{"compound": "cubic CaY2O4", "space_group": "Fd-3m, No. 227", "method": "DFT-r2SCAN", "⟨ε_static⟩": 12.8, "average polar phonon energy [meV]": 70, "average phonon energy ⟨ħω⟩ [meV]": 38}
{"compound": "monoclinic Cu2ZnSiTe2S2", "space_group": "C2, No. 5", "method": "DFT-r2SCAN", "⟨ε_static⟩": 11.1, "average polar phonon energy [meV]": 32, "average phonon energy ⟨ħω⟩ [meV]": 23}
{"compound": "cubic HfAuIn", "space_group": "F-43m, No. 216", "method": "DFT-r2SCAN", "⟨ε_static⟩": 21.9, "average polar phonon energy [meV]": 20, "average phonon energy ⟨ħω⟩ [meV]": 15}
{"compound": "monoclinic ordered In0.75Al0.25N", "space_group": "Cm, No. 8", "method": "DFT-r2SCAN", "⟨ε_static⟩": 11.6, "average polar phonon energy [meV]": 77, "average phonon energy ⟨ħω⟩ [meV]": 47}
{"compound": "tetragonal MgCdZn2Te4", "space_group": "I-42m, No. 121", "method": "DFT-r2SCAN", "⟨ε_static⟩": 9.5, "average polar phonon energy [meV]": 25, "average phonon energy ⟨ħω⟩ [meV]": 16}
{"compound": "cubic Mg3N2", "method": "DFT-r2SCAN", "⟨ε_static⟩": 9.7, "average polar phonon energy [meV]": 81, "average phonon energy ⟨ħω⟩ [meV]": 49}
{"compound": "MgZn2Te3", "space_group": "Cc", "method": "DFT-r2SCAN", "⟨ε_static⟩": 9.2, "average polar phonon energy [meV]": 28, "average phonon energy ⟨ħω⟩ [meV]": 17}
{"compound": "rhombohedral ordered Ga0.5Al1.5O3", "space_group": "R-3, No. 148", "method": "DFT-r2SCAN", "⟨ε_static⟩": 10.7, "average polar phonon energy [meV]": 98, "average phonon energy ⟨ħω⟩ [meV]": 59}